Computed values

We ran hybrid DFT (HSE06) on the (110) surface of half-Heusler ScNiSb [F-43m] (ending in ScNiSb over ScNiSb, from the bulk band edges) and found that its E_vac − E_VBM is 3.94 eV.
When the (01-12) surface of Ba3In4O9 [R32] (ending in O over Ba, from the bulk band edges) is calculated with hybrid DFT (HSE06), the E_vac − E_VBM is 5.17 eV.
When α-bismuth tetratitanate (100) (terminated by a half layer of BiO, with a half layer of O, a half layer of O, a half layer of BiO and Ti beneath, from the bulk band edges) is calculated with DFT (r2SCAN), the E_vac − E_VBM is 6.39 eV.
In the lab, ZnO (P63mc) shows an ionisation energy of 7.82 eV (photothreshold). When wurtzite zinc oxide (21-30) (ZnO-terminated, with ZnO beneath, from the bulk band edges) is calculated with DFT (r2SCAN), the E_vac − E_VBM is 6.21 eV.